α-Al2O3 (R-3c), Pt-for-Al substitution, net spin moment: 1 μB for charge 0, 2 μB for charge -1
functional: HISS
remark: such values missed their lab check
vertical emission energy if radiative (electron capture at charge 0): 2.27 eV
vertical photoionization energy (electron release from charge -1): 5.89 eV
vertical emission energy if radiative (hole capture at charge -1): 3.55 eV
vertical photoionization energy (hole release from charge 0): 7.17 eV

m-ZrO2, Cd-for-Zr substitution, net spin moment: 2 μB for charge +2, 1 μB for charge +1
functional: DD-r2SCAN
remark: the same atoms are lower as another defect; such values missed their lab check
vertical emission energy if radiative (electron capture at charge +2): 3.98 eV

monoclinic Ga2O3, pair made of a F-for-O substitution and a Ga-site vacancy, with the Ga site 4-coordinated by O (⟨d⟩ = 1.84 Å) and the O site 3-coordinated by Ga (⟨d⟩ = 1.91 Å), net spin moment 3 μ_B at q = +1, 2 μ_B at q = 0, q = +1 metastable
functional: DFT-r2SCAN
remark: one charge would lose its carrier to a band; such energies were too low in their lab check
vertical emission energy if radiative (electron capture at charge +1): 2.39 eV

MgO (Fm-3m), Fe on Mg's site, net spin 5 μB at charge +1 and 4 μB at charge 0
functional: DFT-r2SCAN
remark: such energies were too low in their lab check
vertical emission energy if radiative (electron capture at charge +1): 2.02 eV
vertical photoionization energy (electron release from charge 0): 4.30 eV
vertical emission energy if radiative (hole capture at charge 0): 1.39 eV
vertical photoionization energy (hole release from charge +1): 3.67 eV

monoclinic HfO2 (P21/c), S on O's site next to a vacancy of O, on the O site with 3 Hf neighbours at a mean 2.08 Å and the O site with 3 Hf neighbours at a mean 2.08 Å, net spin 1 μB at charge +3 and 0 μB at charge +2, in a metastable form at charge +3
functional: DFT-r2SCAN
remark: it has rearranged away from the named sites; one charge is never the lowest (negative U); such energies were too low in their lab check
vertical emission energy if radiative (electron capture at charge +3): 3.40 eV

low quartz (SiO2), Ag-for-Si substitution, total spin moment of 1 μB in the -2 charge state and 0 μB in the -3 charge state, with a metastable structure in the -3 charge state
functional: DFT-HSE06
remark: an unsure charge correction; such energies were too low in their lab check
vertical emission energy if radiative (electron capture at charge -2): 0.13 eV
vertical photoionization energy (electron release from charge -3): 3.36 eV
vertical emission energy if radiative (hole capture at charge -3): 4.46 eV
vertical photoionization energy (hole release from charge -2): 7.69 eV

cassiterite (SnO2), interstitial O, net spin moment: 1 μB for charge +1, 0 μB for charge 0
functional: DFT-r2SCAN
remark: one charge would lose its carrier to a band; such energies were too low in their lab check
vertical emission energy if radiative (electron capture at charge +1): 0.31 eV
vertical photoionization energy (hole release from charge +1): 1.47 eV

wurtzite GaN (P63mc), As on N's site next to B on Ga's site, net spin 0 μB at charge +2 and 1 μB at charge +1
functional: DD-r2SCAN
remark: such values missed their lab check
vertical emission energy if radiative (electron capture at charge +2): 1.02 eV
vertical photoionization energy (hole release from charge +2): 2.68 eV

cubic C (Fd-3m), Be–vacancy pair, net spin moment: 1 μB for charge +1, 0 μB for charge 0
functional: DFT-HSE06
remark: such energies were too low in their lab check
vertical emission energy if radiative (electron capture at charge +1): 5.07 eV
vertical photoionization energy (hole release from charge +1): 0.23 eV

4H-SiC, pair made of a Cl-for-C substitution and a vanadium-for-Si substitution, on the quasi-cubic site of C and the quasi-cubic site of Si, net spin 3 μB at charge +1 and 2 μB at charge 0
functional: DFT-HSE06
remark: the spin is unsure; depends on the cell's size; such energies were too low in their lab check
vertical emission energy if radiative (electron capture at charge +1): 0.19 eV
vertical photoionization energy (electron release from charge 0): 0.93 eV
vertical emission energy if radiative (hole capture at charge 0): 2.21 eV
vertical photoionization energy (hole release from charge +1): 2.95 eV

HfZrO4 (Pc), pair made of a Si-for-Hf substitution and an O-site vacancy, O site, CN = 2 Hf + 1 Zr, ⟨d⟩ = 2.11 Å, M = 0 μB (q = 0) and 1 μB (q = -1), metastable geometry for q = 0
functional: HISS
remark: the host also self-traps holes; such values missed their lab check
vertical emission energy if radiative (hole capture at charge -1): 4.20 eV
vertical photoionization energy (hole release from charge 0): 6.48 eV

Si-I, pair made of substitutional Sn and a F interstitial, total spin moment of 1 μB in the 0 charge state and 0 μB in the -1 charge state, with a metastable structure in the 0 charge state
functional: HISS
remark: one charge is never the lowest (negative U); such values missed their lab check
vertical emission energy if radiative (electron capture at charge 0): 0.76 eV
vertical photoionization energy (electron release from charge -1): 1.23 eV
vertical emission energy if radiative (hole capture at charge -1): 0.20 eV
vertical photoionization energy (hole release from charge 0): 0.66 eV

wurtzite AlN (P6_3mc), As-for-N substitution, net spin moment: 1 μB for charge +1, 0 μB for charge 0
functional: DD-r2SCAN
remark: such values missed their lab check
vertical emission energy if radiative (electron capture at charge +1): 4.04 eV
vertical photoionization energy (electron release from charge 0): 5.72 eV
vertical emission energy if radiative (hole capture at charge 0): 0.92 eV
vertical photoionization energy (hole release from charge +1): 2.61 eV

cubic Y2O3, Co-for-Y substitution, Y site with 6 O ligands, mean bond length 2.28 Å, net spin moment 4 μB when the charge is 0 and 3 μB when it is -1
functional: DFT-r2SCAN
remark: the host also self-traps holes; such energies were too low in their lab check
vertical emission energy if radiative (hole capture at charge -1): 0.82 eV
vertical photoionization energy (hole release from charge 0): 2.79 eV

zinc-blende GaP (F-43m), Sn on P's site, net spin 2 μB at charge +1 and 1 μB at charge 0
functional: HISS
remark: the spin is unsure; such values missed their lab check
vertical emission energy if radiative (electron capture at charge +1): 1.93 eV
vertical photoionization energy (electron release from charge 0): 2.45 eV
vertical emission energy if radiative (hole capture at charge 0): 0.09 eV
vertical photoionization energy (hole release from charge +1): 0.61 eV

c-BAs, Sb-for-B substitution, net spin moment: 0 μB for charge +2, 1 μB for charge +1
functional: DFT-r2SCAN
remark: such energies were too low in their lab check
vertical emission energy if radiative (electron capture at charge +2): 0.66 eV
vertical photoionization energy (electron release from charge +1): 0.81 eV
vertical emission energy if radiative (hole capture at charge +1): 0.56 eV
vertical photoionization energy (hole release from charge +2): 0.71 eV

alpha-quartz GeO2 (P3_121), O-site vacancy, total spin moment of 1 μB in the +1 charge state and 0 μB in the 0 charge state, with a metastable structure in the 0 charge state
functional: HISS
remark: one charge is never the lowest (negative U); such values missed their lab check
vertical emission energy if radiative (electron capture at charge +1): 0.94 eV
vertical photoionization energy (electron release from charge 0): 3.90 eV
vertical emission energy if radiative (hole capture at charge 0): 3.01 eV
vertical photoionization energy (hole release from charge +1): 5.97 eV

bixbyite In2O3, C-for-O substitution, net spin moment: 0 μB for charge +6, 1 μB for charge +5
functional: HISS
remark: it has rearranged away from the named sites; one charge is never the lowest (negative U); an unsure charge correction; the host also self-traps holes; such values missed their lab check
vertical emission energy if radiative (hole capture at charge +5): 1.29 eV

zinc-blende ZnSe (F-43m), Ag on Zn's site, net spin 1 μB at charge 0 and 0 μB at charge -1
functional: DD-r2SCAN
remark: such values missed their lab check
vertical emission energy if radiative (electron capture at charge 0): 2.10 eV
vertical photoionization energy (electron release from charge -1): 2.42 eV
vertical emission energy if radiative (hole capture at charge -1): 0.39 eV
vertical photoionization energy (hole release from charge 0): 0.71 eV

anatase TiO2 (I41/amd), Al on Ti's site, net spin 1 μB at charge 0 and 0 μB at charge -1
functional: HISS
remark: the same atoms are lower as another defect; such values missed their lab check
vertical emission energy if radiative (electron capture at charge 0): 1.34 eV

rhombohedral LaAlO3 (R-3c), N on O's site, net spin 1 μB at charge +4 and 0 μB at charge +3
functional: DFT-HSE06
remark: it has rearranged away from the named sites; such energies were too low in their lab check
vertical emission energy if radiative (electron capture at charge +4): 3.37 eV
vertical photoionization energy (hole release from charge +4): 2.09 eV

tetragonal SrTiO3 (I4/mcm), Cd-for-Ti substitution, total spin moment of 1 μB in the +1 charge state and 0 μB in the 0 charge state, with a metastable structure in the 0 charge state
functional: HISS
remark: depends on the cell's size; may include a distortion of the host itself; such values missed their lab check
vertical emission energy if radiative (electron capture at charge +1): 1.56 eV
vertical photoionization energy (hole release from charge +1): 2.50 eV

cubic AlAs, antisite Al on the As sublattice, net spin moment: 2 μB for charge +2, 3 μB for charge +1
functional: DD-r2SCAN
remark: one charge is never the lowest (negative U); such values missed their lab check
vertical emission energy if radiative (electron capture at charge +2): 1.42 eV
vertical photoionization energy (hole release from charge +2): 0.93 eV

h-BN, C-for-N substitution, net spin moment: 1 μB for charge 0, 0 μB for charge -1
functional: HISS
remark: such values missed their lab check
vertical emission energy if radiative (electron capture at charge 0): 2.82 eV
vertical photoionization energy (electron release from charge -1): 3.76 eV
vertical emission energy if radiative (hole capture at charge -1): 2.50 eV
vertical photoionization energy (hole release from charge 0): 3.44 eV

sphalerite-type CdTe, Nb-for-Cd substitution, net spin moment: 1 μB for charge +2, 2 μB for charge +1
functional: DFT-HSE06
remark: such energies were too low in their lab check
vertical emission energy if radiative (electron capture at charge +2): 1.13 eV
vertical photoionization energy (hole release from charge +2): 0.38 eV

beta-Si3N4, pair made of a C-for-Si substitution and a Ti-for-Si substitution, total spin moment of 1 μB in the -1 charge state and 0 μB in the -2 charge state, with a metastable structure in the -1 charge state
functional: DD-r2SCAN
remark: the spin is unsure; a lower electronic state was found; such values missed their lab check
vertical emission energy if radiative (electron capture at charge -1): 1.61 eV
vertical photoionization energy (electron release from charge -2): 4.44 eV
vertical emission energy if radiative (hole capture at charge -2): 2.52 eV
vertical photoionization energy (hole release from charge -1): 5.34 eV

zinc-blende GaAs (F-43m), pair made of a Ga-site vacancy and a H interstitial, net spin moment: 2 μB for charge 0, 1 μB for charge -1
functional: DD-r2SCAN
remark: the spin is unsure; such values missed their lab check
vertical emission energy if radiative (electron capture at charge 0): 1.01 eV
vertical photoionization energy (hole release from charge 0): 0.34 eV

CuAu-I ordered InGaAs2 (P-4m2), Ag on Ga's site, net spin 1 μB at charge -1 and 0 μB at charge -2
functional: HISS
remark: such values missed their lab check
vertical emission energy if radiative (electron capture at charge -1): 0.29 eV
vertical photoionization energy (electron release from charge -2): 0.49 eV
vertical emission energy if radiative (hole capture at charge -2): 0.45 eV
vertical photoionization energy (hole release from charge -1): 0.66 eV

ZB InP, Ta-for-In substitution, net spin moment: 1 μB for charge +1, 2 μB for charge 0
functional: DFT-HSE06
remark: such energies were too low in their lab check
vertical emission energy if radiative (electron capture at charge +1): 0.29 eV
vertical photoionization energy (electron release from charge 0): 0.53 eV
vertical emission energy if radiative (hole capture at charge 0): 0.82 eV
vertical photoionization energy (hole release from charge +1): 1.06 eV

monoclinic InGaZnO4 (P2/m), pair made of a Hf-for-In substitution and a F interstitial, ordered cation arrangement, at the In site with 6 O nearest neighbours, mean distance 2.19 Å, net magnetization 1 μB in charge state +1 and 0 μB in charge state 0, metastable structure in charge state 0
functional: DD-r2SCAN
remark: such values missed their lab check
vertical emission energy if radiative (electron capture at charge +1): 0.38 eV
vertical photoionization energy (electron release from charge 0): 3.69 eV
vertical emission energy if radiative (hole capture at charge 0): 0.40 eV
vertical photoionization energy (hole release from charge +1): 3.71 eV

diamond-cubic Ge (Fd-3m), Al on Ge's site next to S on Ge's site, net spin 0 μB at charge +1 and 1 μB at charge 0
functional: HISS
remark: such values missed their lab check
vertical emission energy if radiative (electron capture at charge +1): 0.24 eV
vertical photoionization energy (electron release from charge 0): 0.34 eV
vertical emission energy if radiative (hole capture at charge 0): 0.72 eV
vertical photoionization energy (hole release from charge +1): 0.82 eV